First-principles data

Crystal; Symmetry; Method; m_e* [m0]
hexagonal ordered Mg0.75Cd0.25O; P-6m2, No. 187; DFT-r2SCAN; 0.32
trigonal Sr2BaO3; P-3m1, No. 164; HLE16; 0.71
Ca2CdO3; Immm; vdW-DF3-opt2; 0.39
monoclinic ordered Al0.5In1.5GeS; C2, No. 5; DFT-r2SCAN; 0.08